DFT results

[LAK on r²SCAN geometries] a-InGaZnO4 cooled at a rate of 3 × 10¹² K/s, O atom (bonded to 1 In, 1 Ga and 2 Zn; 3.10 Å from the defect) at an O vacancy holding one H (charge -1; as H on metal; the missing O was bonded to 2 In, 1 Ga and 1 Zn; nearest metals Zn at 1.7 Å, Ga at 1.7 Å, In at 2.0 Å, In at 2.3 Å and Zn at 3.2 Å) (remark: such values missed their lab check; a learned potential made the glass; it may ionize in a larger cell; metals trap two of the electrons, and in HSE06 such forms are almost never as stable as charge +1): quadrupole coupling C_Q of ¹⁷O = 2.84 MHz
[r²SCAN+rVV10] ferroelectric Pca2_1 Hf0.5Zr0.5O2(001) film sandwiched between Ir(111) electrodes under short-circuit conditions, 8 cation planes thick, ordered alloy, fcc Ir strained to fit the film, abrupt single-domain model, polarization counted from cubic fluorite, planes counted from the interface that the polarization points away from (remark: not checked against measurements; the electrode is strained by up to 6.7%): mean cation Bader charge in cation plane 1 = 2.59 e, mean cation Bader charge in cation plane 2 = 2.67 e, mean cation Bader charge in cation plane 3 = 2.67 e, mean cation Bader charge in cation plane 4 = 2.67 e, mean cation Bader charge in cation plane 5 = 2.67 e, mean cation Bader charge in cation plane 6 = 2.67 e
[PBEsol] dinickel silicide (Ni2Si) (Pnma, No. 62), point defect Si_i (remark: the same calculation in r2SCAN missed its lab check on diffusion in compounds; its lowest form is Si on Ni's site plus Ni interstitial): migration barrier (along a) = 0.95 eV, activation energy of diffusion, formation plus migration (along a, stoichiometric crystal at 300 °C) = 5.14 eV, migration barrier counted from the lowest metastable state on its path (along a) = 0.36 eV, migration barrier (along b) = 0.88 eV, activation energy of diffusion, formation plus migration (along b, stoichiometric crystal at 300 °C) = 5.08 eV, saddle-point energy relative to the unreconstructed defect (along b) = 0.30 eV
[RPBE on r²SCAN geometries] scandium (Sc) (P63/mmc, No. 194), I2-type BSF on (0001) (remark: not checked against measurements): fault energy = 165 mJ/m²
[r²SCAN-D4//ωB97X-D3(BJ)] gas-phase DEA reaction MoH(CO)3 + e⁻ → Mo(CO)3⁻ + H (remark: not checked against measurements): thermochemical threshold energy at 0 K = 0.36 eV
[r²SCAN + spin-orbit coupling + Boltzmann transport with a constant mean free path] Ru2Al3 (I4/mmm), r2SCAN structure (remark: not checked against measurements): transverse orbital magnetoresistance Δρ/ρ (averaged over three axes, with field times mean free path at 100 T nm) = 0.47 %, transverse orbital magnetoresistance Δρ/ρ (averaged over three axes, with field times mean free path at 1000 T nm) = 24 %, longitudinal orbital magnetoresistance Δρ/ρ (averaged over three axes, with field times mean free path at 100 T nm) = 0.12 %, longitudinal orbital magnetoresistance Δρ/ρ (averaged over three axes, with field times mean free path at 1000 T nm) = 6.9 %
[PBE0-D3(BJ)//ωB97X-D3(BJ)] the gas-phase dissociation MoO2Cl2(NHMe2) → MoO2Cl2 + HNMe2 (remark: not checked against measurements): bond dissociation energy at 0 K = 0.92 eV
[transition-state theory on r²SCAN+rVV10] LaAlO3 with an amorphous structure, reaction La-O + NH3 → La-NH2 + H-O of one molecule with one La-O bond, at one 2.45 Å bond picked as typical, with the attacked La bonded to 6 O, and the leaving O to 1 Al and 3 La at angles of 99°, 112° and 121° to the bond (remark: not checked against measurements; a learned potential made the glass; other bonds change too; the search is unsure in glasses with a metal; the attacked bond doesn't fully break; a higher saddle may lie on the way; no tunnelling or back reaction): log10 of the rate constant in s⁻¹ (once the molecule is beside the bond, 400 °C) = 12.1, log10 of the rate per bond in s⁻¹ (in equilibrium with the gas at 1 bar, 400 °C) = -10.2, log10 of the rate constant in s⁻¹ (once the molecule is beside the bond, 900 °C) = 12.5, log10 of the rate per bond in s⁻¹ (in equilibrium with the gas at 1 bar, 900 °C) = -4.0
[HSE06] wurtzite GaN (P63mc), As on N's site next to a vacancy of Ga, in its lowest form at each charge (remark: not checked against measurements): transition level above the valence band top at a hydrostatic volume change of -1.5% (-2/-3) = 3.168 eV, transition level above the valence band top at a hydrostatic volume change of +1.5% (-2/-3) = 2.991 eV, transition level above the valence band top at -2% biaxial strain in the (001) plane (-2/-3) = 3.297 eV, transition level above the valence band top at +2% biaxial strain in the (001) plane (-2/-3) = 2.705 eV, transition level above the valence band top at -1% strain under uniaxial stress along [100] in the most favourable orientation (-2/-3) = 3.101 eV, transition level above the valence band top at +1% strain under uniaxial stress along [100] in the most favourable orientation (-2/-3) = 3.042 eV
[r²SCAN+rVV10] HF adsorbed on amorphous SiO2 with 4.1 OH per nm², coverage 0.69 per nm², intact (remark: one small patch, and a learned potential made the glass; the surface is metastable, as it has a lower form): shortest hydrogen bond (F-H···O, from the adsorbate's H to the acceptor) = 1.59 Å, largest change in F-H bond length on adsorption = 0.037 Å
[PBEsol] Σ5 (210)[001] symmetric tilt grain boundary in bcc Nb (remark: the same calculation in r2SCAN missed its lab check): grain boundary energy = 1.290 J/m²
[ωB97X-D3(BJ)] gaseous Sb(NMe2)3⁺, doublet, cation of: tris(dimethylamido)antimony: shortest Sb-N distance (center to ligand) = 1.959 Å, longest Sb-N distance (center to ligand) = 2.248 Å, smallest N-Sb-N angle = 89 degrees, largest N-Sb-N angle = 101 degrees
[rev-vdW-DF2//r²SCAN+rVV10] clean (001) surface of silicon with 2×1 periodicity, reaction AsH2C(CH3)3(g) → AsHC(CH3)3* + H* (dissociative adsorption; AsHC(CH3)3 goes to the Si atom and H to the Ge atom) at the two atoms of one dimer (bare Si and bare Ge), 2.36 nm² cell (remark: not checked against measurements): adsorption energy before reaction (negative if bound) = -1.37 eV, reaction energy (from the separated reactants to the product) = -1.87 eV
[PBE0-D3(BJ)] gas-phase reaction Mo(acac)3 → Mo(CH3C(O)CHC(CH2)O)(acac)2 + H, acac: acetylacetonate (remark: not checked against measurements): reaction enthalpy at 298 K = 344.6 kJ/mol, reaction entropy at 298 K and 1 bar = 112 J/(mol K)
[LDA] polar o-phase of HfO2 (Pca2₁), (001) film at 0% biaxial strain, single domain, axis 1 the long one and 3 along the polarization as counted from fluorite (remark: not checked against measurements): piezoelectric constant d33,f of a clamped film (along its normal) = -3.64 pm/V
[transition-state theory on optB88-vdW//r²SCAN+rVV10] bare Ru(0001), reaction [C5H14NSi]* + Hf(OtBu)4 → OtBu* + [C5H14NSi]Hf(OtBu)3* (Hf(OtBu)4 = tetrakis(tert-butoxo)hafnium) at a full inhibitor layer of (dimethylamino)trimethylsilane (bound by SiMe3(NMe2) → SiC5H14N* + ½ H2; 1.9 per nm²), less one molecule per cell,, 1.57 nm² cell, gas at 10 Pa (remark: not checked against measurements; from a constrained structure, not a true saddle; with estimated vibrations): log10 of the rate constant of the reaction from the adsorbed state in s⁻¹ (250 °C) = -14.9